Simulation summary

RuCl₂(CO)₂ on the (0001) surface of ruthenium precovered with 4.9 iodine atoms per nm², 1.02 nm² cell by rev-vdW-DF2 (remark: this method missed its lab check on clean surfaces; it binds differently on the clean surface) -> adsorption energy relative to that on the clean surface (positive = destabilized) 2.19 eV
Ni(iPr-amd)2 adsorbed on Al/Ni-terminated NiAl(110) precovered with 2.4 CH3 per nm², 1.64 nm² cell, iPr-amd: N,N'-diisopropylacetamidinate by r2SCAN+rVV10//rev-vdW-DF2 (remark: the same calculation in rev-vdW-DF2 missed its lab check on clean surfaces; it binds differently on the clean surface) -> adsorption energy relative to that on the clean surface (positive = destabilized) 0.76 eV
Zn(C₂H₅)₂ on the (111) surface of iridium precovered with 15.5 zinc atoms per nm², 1.03 nm² cell by rev-vdW-DF2 (remark: this method missed its lab check on clean surfaces; an adsorbed state may be short-lived; it may split as it lands) -> adsorption energy relative to that on the clean surface (positive = destabilized) 1.41 eV
SiH4 adsorbed on Si-terminated tetragonal MoSi2(112) precovered with 19.4 Mo per nm², 1.24 nm² cell by optB88-vdW//rev-vdW-DF2 (remark: the same calculation in rev-vdW-DF2 missed its lab check on clean surfaces; the surface itself rearranges; it may split as it lands; it binds differently on the clean surface) -> adsorption energy relative to that on the clean surface (positive = destabilized) -2.08 eV
adsorbed SiHCl₃ on CoSi(100) (mixed Co/Si termination, O precoverage 7.7 nm⁻²), 1.17 nm² cell by r2SCAN+rVV10//rev-vdW-DF2 (remark: the same calculation in rev-vdW-DF2 missed its lab check on clean surfaces; the surface itself rearranges; the energy of spin polarization is rev-vdW-DF2's; the layer rearranges into a lower form than its reference; an adsorbed state may be short-lived; it may split as it lands; a pose with a barely broken bond is lower; the layer has a lower arrangement that the search missed; the slab's lower magnetic state isn't used; it binds differently on the clean surface) -> adsorption energy relative to that on the clean surface (positive = destabilized) 0.27 eV
HCl on the (110) surface of molybdenum precovered with 8.0 chlorine atoms per nm², 1.12 nm² cell by rev-vdW-DF2 (remark: this method missed its lab check on clean surfaces; an adsorbed state may be short-lived; it binds differently on the clean surface) -> adsorption energy relative to that on the clean surface (positive = destabilized) 0.17 eV
atomic H adsorbed on Ni/Si-terminated NiSi(111) precovered with 2.6 H per nm², 1.54 nm² cell by rev-vdW-DF2 (remark: this method missed its lab check on clean surfaces; the layer rearranges into a higher form than its reference, and a lower one may exist; the clean surface's cell may differ in width) -> adsorption energy relative to that on the clean surface (positive = destabilized) 0.39 eV
adsorbed hydrogen atom on a rhodium (211) surface already carrying 2.2 cyclopentadienyl ligands per square nanometer, 1.78 nm² cell by rev-vdW-DF2 (remark: this method missed its lab check on clean surfaces; the clean surface's cell may differ in width) -> adsorption energy relative to that on the clean surface (positive = destabilized) 0.07 eV